Computed values

Sn3Pb7 (space group C2/m), fixed In7Sn3 cell / SevenNet-0 (machine-learned potential) (remark: doubtful: it relaxed to a cell whose proportions differ from the given one's by over 8%; without LO-TO splitting) / highest optical phonon frequency at Γ: 85 cm⁻¹
CdLaHg4 (space group P4/mmm) / DFT (PBEsol) (remark: without LO-TO splitting) / highest optical phonon frequency at Γ: 111 cm⁻¹